Crystal & Case & Functional & Remark & E$_b$ (positive if bound) relative to an isolated SH radical at fixed charge 0 [eV] & Binding energy (positive if bound) relative to a free SH radical (Fermi level at the VBM of Si) [eV] & Binding energy (positive if bound) relative to a free SH radical (Fermi level at mid-gap of Si) [eV] & Binding energy (positive if bound) relative to a free SH radical (Fermi level at the CBM of Si) [eV] \\
\hline
SiO2 on Si(001) & Si dangling bond (backed by three Si, a model of the Pb1 centre) with added SH near the interface, 0.7 Å into the Si from interface 2 & DFT-HSE06 & one site in one model; the site was built around H, so may be tight; a lower structure may be missing; not checked against measurements & 2.68 & 2.68 & 2.68 & 2.51 \\